r2SCAN with the RPA's correction predicts that V<sub>O</sub><sup>×</sup> in ScSnO<sub>2</sub> (R-3m) has a RPA-corrected E<sub>f</sub>(V_O) of 5.15 eV.
DFT-LDA gives Ta3Ge (P42/n) a V/N of 16.6 Å3/atom.